DFT results

## N-decorated O vacancy near the interface of amorphous HfO2 on amorphous In3GaZn2O8, in the amorphous In3GaZn2O8, 0.5 Å away from interface 2
r2SCAN meta-GGA results
remark: one site in one model; shallow levels aren't counted; the defect moves or rebonds away from this site; includes a wider rearrangement of the stack; a more oxidized form may be more stable
energetically favored charge state with the Fermi level at the top of the valence band of amorphous In3GaZn2O8: 5 e

## near-interfacial O_i defect in an a-Al2O3/a-In3GaZn2O8 stack, 2.7 Å into the amorphous In3GaZn2O8 from interface 1, bonded to 1 In + 1 O + 1 Zn at charge +1, bonded to 2 Ga + 1 In at charge -2
TASK results
remark: one site in one model; shallow levels aren't counted; the defect moves or rebonds away from this site; its depth differs with its charge
energetically favored charge state with the Fermi level at the top of the valence band of amorphous In3GaZn2O8: 1 e
stable charge state at the CBM of amorphous In3GaZn2O8: -2 e